With r2SCAN meta-GGA, we obtain for V4Pt2CN (space group P-3m1) a heat of formation of -0.79 eV/atom.
With r2SCAN meta-GGA, we obtain for Y6Si2PSe3 (space group C2/m) a heat of formation of -1.71 eV/atom.
With r2SCAN meta-GGA, we obtain for RbKAgF6 (space group Cm) a heat of formation of -2.01 eV/atom.
With r2SCAN meta-GGA, we obtain for VW2Al (space group P42/mmc) a heat of formation of -0.14 eV/atom.
Calculations on Na3Co(CO3)2Cl (space group Fd-3) with r2SCAN+U yield a heat of formation of -1.81 eV/atom.
Calculations on CsTmBeSe3 (space group P21/m) with r2SCAN+rVV10 yield a heat of formation of -1.64 eV/atom.
With r2SCAN meta-GGA, we obtain for NaV2AsO8 (space group C2/m) a heat of formation of -2.12 eV/atom.
Calculations on Sc2Zn3Al (space group P63/mmc) with r2SCAN meta-GGA yield a heat of formation of -0.44 eV/atom.
Calculations on LaZr2Co9 (space group R-3m) with r2SCAN meta-GGA yield a heat of formation of -0.08 eV/atom.
Calculations on Ca3AgSn3 (space group C2/m) with r2SCAN meta-GGA yield a heat of formation of -0.67 eV/atom.
Calculations on HfPdZn2 (space group F-43m) with r2SCAN meta-GGA yield a heat of formation of -0.43 eV/atom.
Calculations on K6Mn3Br14 (space group P3) with r2SCAN+U+rVV10 yield a heat of formation of -1.50 eV/atom.
Calculations on Ag5Au2 (space group C2/c) with r2SCAN meta-GGA yield a heat of formation of -0.05 eV/atom.
With r2SCAN meta-GGA, we obtain for Sc3Zr3PdTe2 (space group P-62m) a heat of formation of -0.74 eV/atom.
With r2SCAN meta-GGA, we obtain for Ta4MoMn (space group P4/mmm) a heat of formation of -0.10 eV/atom.
Calculations on TlCaAsCl6 (space group P312) with r2SCAN+rVV10 yield a heat of formation of -1.55 eV/atom.
Calculations on YFeF5 (space group C2/c) with r2SCAN+U yield a heat of formation of -3.60 eV/atom.
With r2SCAN+rVV10, we obtain for C4H10Cl4HfSe2 (space group P21) a heat of formation of -0.62 eV/atom.
With r2SCAN meta-GGA, we obtain for Rb5Ni2O4 (space group P-1) a heat of formation of -1.18 eV/atom.
With r2SCAN+U, we obtain for Li3V2O2(PO4)2 (space group P-1) a heat of formation of -2.58 eV/atom.
With r2SCAN meta-GGA, we obtain for La2PdAuZn4 (space group Amm2) a heat of formation of -0.59 eV/atom.
With r2SCAN meta-GGA, we obtain for Sc4NS3 (space group Cmmm) a heat of formation of -2.07 eV/atom.
With r2SCAN meta-GGA, we obtain for ordered Zr0.5Ti0.5Co (space group Fm-3m) a heat of formation of -0.32 eV/atom.
Calculations on Mn4Fe3Al (space group Immm) with r2SCAN meta-GGA yield a heat of formation of -0.06 eV/atom.